DFT results

| Formula | System | Method | Remark | Result |
|---|---|---|---|---|
| a-InGaZnO4 at a low density of 5.24 g/cm³ | Ga atom (neighbours O at 1.92, 1.93, 2.03 and 2.15 Å; H at 1.59 Å; nearest metal Zn at 2.95 Å; 1.59 Å from the defect) at an O vacancy holding two H (charge 0; as two H on metals; the missing O was bonded to 2 Ga and 1 Zn; nearest metals Ga at 1.9 Å, Zn at 2.1 Å, Ga at 2.2 Å, In at 3.4 Å and Ga at 3.7 Å) | HSE06 on r2SCAN geometries | such values missed their lab check; a learned potential made the glass; the sign means little, as η is near 1 | quadrupole interaction constant C_Q of the ⁷¹Ga nucleus 14.9 MHz; EFG asymmetry parameter η 0.94 |
| am-Ga2O3 | Ga atom (bonded to 4 O; 3.64 Å from the defect) at an O vacancy holding one H (charge +1; as H on metal; the missing O was bonded to 4 Ga; nearest metals Ga at 1.8 Å, Ga at 2.1 Å, Ga at 2.2 Å, Ga at 2.3 Å and Ga at 3.4 Å) | HSE06 on r2SCAN geometries | such values missed their lab check; a learned potential made the glass | quadrupole interaction constant C_Q of the ⁷¹Ga nucleus -18.0 MHz |